Calculated properties

Crystal & Space group & Case & Theory & Remark & Result \\
\hline
ZnAlSbSe & R3m & - & AFQMC & - & cohesive energy (E$_{coh}$) 3.156 eV per atom \\
Al$_{4}$Fe$_{7}$Sn & P$\bar{3}$m1 & - & PBEsol & - & heat of formation -0.16 eV per atom \\
AuPdTi & I4mm & -3% [110] uniaxial strain, lateral dimensions fixed & r²SCAN & - & near-Fermi-level density of states (DOS, window half-width ≈ 0.2 eV) 0.442 states/eV per atom; ⟨v$_{F}$⟩ 4.225 10⁵ m/s; applied uniaxial stress (σ > 0 for tension) -10.66 GPa \\
TiBi2FeO6 & R-3 & +3% biaxial strain in the (0001) plane, other dimensions held & PBEsol & - & largest local magnetic moment (spin contribution) 3.582 Bohr magnetons; E(ε) − E(0) 19.49 meV/atom; average in-plane normal stress (+ tensile, − compressive) 8.568 GPa \\
POI3 & Pmn21 & +1.5% uniaxial strain along [001] & DD-RSH-CAM & doubtful: the differences between the cells may be largely numerical noise or rounding & calculated energy band gap 4.41 eV \\
GaPPd$_{5}$ & P4/mmm & - & SCAN+rVV10 & - & near-Fermi-level density of states (DOS, window half-width ≈ 0.2 eV) 0.119 states/eV per atom \\
AgCuIn2S4 & I-42m & +1.12% shear strain between [001] and [110] & PBEsol & - & calculated energy band gap 0.00 eV \\
AgAl$_{2}$Ba & R$\bar{3}$m & - & LDA+SOC & - & calculated energy band gap 0.00 eV \\